Calculated properties

Calculations on KAu3In4 (Pnma) with r2SCAN yield an average volume per atom of 25.8 Å³ per atom.

Calculations on double perovskite Sr2ZnWO6 (P21/c) with an optimally tuned hybrid with spin-orbit coupling yield a calculated band gap of 5.10 eV.

Calculations on Pd2Pt5Zn (I4/mmm) with r2SCAN yield a density ρ of 17.45 g/cm^3, an energy relative to competing phases of -7 meV per atom, an atomisation energy per atom of 4.98 eV atom⁻¹ and a N(EF) of 0.83 per eV per atom.

With r2SCAN+rVV10, we obtain for Sc3SbTe2 (Immm) an elongation of the Wulff polyhedron of 1, a flatness of the equilibrium crystal habit of 1.02, a mean surface energy of the equilibrium morphology of 0.60 J m⁻², a formation energy at a particle size of 5 nm of -1.123 eV atom⁻¹ and an ECS sphericity of 0.82.

Calculations on the HfTa2N4 (001) surface (Cmcm) (slab: large) with the study of adsorption in BEEF-vdW (on RPBE's structures) yield a standard deviation of the hydrogen adsorption energy over the BEEF-vdW ensemble of 0.09 eV.

Calculations on Hg2CdTe3 (Imm2) with r2SCAN+rVV10 yield an average volume per atom of 34.7 Å³ per atom.

Calculations on MgGa2Te2Se2 (C2) with DD-r2SCANH with spin-orbit coupling yield an Eg^dir − Eg (DD-r2SCANH) of 0.00 eV.

With r2SCAN, we obtain for BaSr5O6 (C2/m) a density ρ of 5.20 g/cm^3, an energy relative to competing phases of 16 meV per atom and an atomisation energy per atom of 5.26 eV atom⁻¹.

Calculations on NbCoSi (Pnma) with r2SCAN yield an average volume per atom of 13.2 Å³ per atom.

Calculations on Sr2Pd3 (Cmce) with r2SCAN yield a density ρ of 7.02 g/cm^3, an energy relative to competing phases of -6 meV per atom, an atomisation energy per atom of 3.82 eV atom⁻¹ and a N(EF) of 0.22 per eV per atom.

Calculations on the TaNb5C4 (100) surface (C2/m) with r2SCAN+rVV10 yield an electron work function of 4.30 eV.

With r2SCANh, we obtain for Mg15ZnGe8Si8N32 (P1) a magnetic moment per atom of 0.00 Bohr magnetons per atom.

Calculations on BaPd5Si12 (C2/m) with r2SCAN yield a density ρ of 5.43 g/cm^3, an energy relative to competing phases of 114 meV per atom, an atomisation energy per atom of 4.64 eV atom⁻¹ and a N(EF) of 0.26 per eV per atom.

With r2SCAN, we obtain for the point defect Cl_i in Ta2S (Pbcm) (remark: with one S atom pushed out of its site) a volume change on inserting one Cl atom of 29.6 Å^3.

Calculations on La4CoIn (F-43m) with LDA yield an average volume per atom of 26.6 Å³ per atom.

With r2SCAN+rVV10, we obtain for MnSi2Se4 (R-3m) a formation energy per atom of -0.39 eV atom⁻¹.